Computed values

Compound  Symmetry  System  Theory  Remark  Result
zinc-blende gallium arsenide  -  C_{i}, charge 0, Cs but nearly C2v symmetry, local vibrational mode: the 2nd highest of 2  r²SCAN  the ground state's spin is unsure  change in harmonic wavenumber when the defect's carbon-12 atom is replaced by carbon-13 -25.8 cm⁻¹
4H-silicon carbide  -  Mg_{Si}–Sc_{Si}, 4H polytype, charge -1, Cs symmetry, local vibrational mode: the 2nd highest of 3, mostly of atoms other than the defect's Mg, in a phonon gap  r²SCAN  its lab check passed, but had no case like this; the ground state's spin is unsure  harmonic wavenumber shift Δν̃ of the ²⁶Mg-labelled defect relative to the ²⁴Mg defect -0.7 cm⁻¹
wurtzite gallium nitride  -  Sn_{Ga}–F_{i}, charge 0, Cs symmetry, local vibrational mode: the 3rd highest of 6, mostly of atoms other than the defect's F  r²SCAN  may lie within the host's longitudinal optical band  harmonic ¹⁴N → ¹⁵N isotope shift for an N atom 2.35 Å from the defect F atom -19.9 cm⁻¹
cubic yttria  Ia-3, No. 206  Si_{Y}–V_{O}, charge +1, C1 symmetry, local vibrational mode: the 2nd highest of 3  r²SCAN  its lab check passed, but had no case like this  Δω_harm (²⁸Si→³⁰Si at defect Si) -4.4 cm⁻¹